Formula & System & Method & Remark & Result \\
\hline
CHCCHCHCO(a) → CHCCHCHC(a) + O(a) on the Ir(100) facet & - & harmonic transition-state theory on optB88-vdW//rev-vdW-DF2 & the same calculation in rev-vdW-DF2 missed its lab check on barriers & decadic logarithm of the forward rate coefficient in s⁻¹ at 200 °C 5.1; decadic logarithm of the forward rate coefficient in s⁻¹ at 300 °C 6.4; decadic logarithm of the forward rate coefficient in s⁻¹ at 400 °C 7.3; log10 of the reverse rate constant in s⁻¹ at 300 °C, per site at unit coverages 7.8 \\
MoO$_{2}$I$_{2}$* → MoO$_{2}$I* + I* on Mo(321) precovered with 5.4 Al/nm² & simulation cell of 1.11 nm² in the surface plane & harmonic transition-state theory on rev-vdW-DF2 & this method missed its lab check on clean surfaces' barriers; it may split as it lands; may be too fast, as any rise to the separated fragments isn't counted & decadic logarithm of the forward rate coefficient in s⁻¹ at 200 °C 10.1; decadic logarithm of the forward rate coefficient in s⁻¹ at 300 °C 10.6; decadic logarithm of the forward rate coefficient in s⁻¹ at 400 °C 10.9 \\
reaction COH* → OH* + C* on Al/Cu-terminated η2-CuAl(001) (axes b < c < a) & - & harmonic transition-state theory on RPBE//rev-vdW-DF2 & - & decadic logarithm of the forward rate coefficient in s⁻¹ at 200 °C 12.3; decadic logarithm of the forward rate coefficient in s⁻¹ at 300 °C 12.5; decadic logarithm of the forward rate coefficient in s⁻¹ at 400 °C 12.6; log10 of the reverse rate constant in s⁻¹ at 300 °C, per site at unit coverages -2.8 \\
reaction Ru(hfac)2(CO)2* → Ru(CF3C(O)CC(CF3)O)(hfac)(CO)2* + H* on Ru(0001) precovered with 0.6 hfac per nm² & 1.59 nm² cell, hfac: hexafluoroacetylacetonate & harmonic transition-state theory on optB88-vdW//rev-vdW-DF2 & the same calculation in rev-vdW-DF2 missed its lab check on clean surfaces' barriers; an adsorbed state may be short-lived; may be too fast, as any rise to the separated fragments isn't counted & decadic logarithm of the forward rate coefficient in s⁻¹ at 200 °C 4.6; decadic logarithm of the forward rate coefficient in s⁻¹ at 300 °C 6.2; decadic logarithm of the forward rate coefficient in s⁻¹ at 400 °C 7.3 \\
RuH$_{2}$(PF$_{3}$)$_{2}$* → RuH(PF$_{3}$)$_{2}$* + H* on Al/Ru-terminated RuAl(110) & - & harmonic transition-state theory on RPBE//rev-vdW-DF2 & a bond is so stretched that an adsorbate may be little more than its pieces; a ligand is bound by another atom than usual & decadic logarithm of the forward rate coefficient in s⁻¹ at 200 °C 10.9; decadic logarithm of the forward rate coefficient in s⁻¹ at 300 °C 11.2; decadic logarithm of the forward rate coefficient in s⁻¹ at 400 °C 11.5 \\
reaction Rh(EtCp)(cod)* → Rh(cod)* + (EtCp)* on Rh(211) precovered with 7.9 O per nm² & 1.78 nm² cell, cod: 1,5-cyclooctadiene & harmonic transition-state theory on RPBE//rev-vdW-DF2 & may be too fast, as any rise to the separated fragments isn't counted; the reactant is unbound in this method, so this means little & decadic logarithm of the forward rate coefficient in s⁻¹ at 200 °C -2.6; decadic logarithm of the forward rate coefficient in s⁻¹ at 300 °C 0.1; decadic logarithm of the forward rate coefficient in s⁻¹ at 400 °C 2.0 \\
CHCHCH* dissociating to C$_{2}$H$_{2}$* + CH* on Si/Ti-terminated C54 TiSi$_{2}$(131) in the a < b < c axis convention & - & harmonic transition-state theory on rev-vdW-DF2 & this method missed its lab check on barriers; a much lower path may exist & decadic logarithm of the forward rate coefficient in s⁻¹ at 200 °C 0.6; decadic logarithm of the forward rate coefficient in s⁻¹ at 300 °C 2.9; decadic logarithm of the forward rate coefficient in s⁻¹ at 400 °C 4.5; log10 of the reverse rate constant in s⁻¹ at 300 °C, per site at unit coverages 2.5 \\
Cu(dmap)2* to Cu(CH$_{3}$N(CH$_{3}$)CH$_{2}$CH(CH$_{2}$)O)(dmap)* + H* step on Al-terminated θ-CuAl$_{2}$(001) at a C$_{2}$H$_{5}$ precoverage of 5.5 per nm² & 1.83 nm² cell, dmap: 1-dimethylamino-2-propoxide & harmonic transition-state theory on r2SCAN+rVV10//rev-vdW-DF2 & the same calculation in rev-vdW-DF2 missed its lab check on clean surfaces' barriers; the surface itself rearranges; the layer rearranges into a higher form than its reference, and a lower one may exist; an adsorbed state may be short-lived; it may split as it lands; may be too fast, as any rise to the separated fragments isn't counted & decadic logarithm of the forward rate coefficient in s⁻¹ at 200 °C -4.3; decadic logarithm of the forward rate coefficient in s⁻¹ at 300 °C -1.1; decadic logarithm of the forward rate coefficient in s⁻¹ at 400 °C 1.1 \\
abstraction of one CH$_{3}$CH(CH$_{2}$)CH$_{3}$ ligand from Al(CH$_{3}$CH(CH$_{2}$)CH$_{3}$)3F* by IrF$_{5}$* to yield Al(CH$_{3}$CH(CH$_{2}$)CH$_{3}$)2F* and Ir(CH$_{3}$CH(CH$_{2}$)CH$_{3}$)F$_{5}$* on Al/Ir-terminated IrAl(110) & - & harmonic transition-state theory on rev-vdW-DF2 & this method missed its lab check on barriers; a bond is so stretched that an adsorbate may be little more than its pieces; the barrier may be far too high, as the path may not begin at the reactant's lowest pose; the path may not begin at the reactant's pose; only an estimate, as no saddle converged & log10 of the forward rate constant in s⁻¹ at 200 °C, per site at unit coverages 2.2; log10 of the forward rate constant in s⁻¹ at 300 °C, per site at unit coverages 4.0; log10 of the forward rate constant in s⁻¹ at 400 °C, per site at unit coverages 5.2; log10 of the reverse rate constant in s⁻¹ at 300 °C, per site at unit coverages -3.0 \\
SiHF* → SiF* + H* on Co/Si-terminated CoSi$_{2}$(110) & - & harmonic transition-state theory on rev-vdW-DF2 & this method missed its lab check on barriers & decadic logarithm of the forward rate coefficient in s⁻¹ at 200 °C 10.5; decadic logarithm of the forward rate coefficient in s⁻¹ at 300 °C 10.9; decadic logarithm of the forward rate coefficient in s⁻¹ at 400 °C 11.1; log10 of the reverse rate constant in s⁻¹ at 300 °C, per site at unit coverages 7.1 \\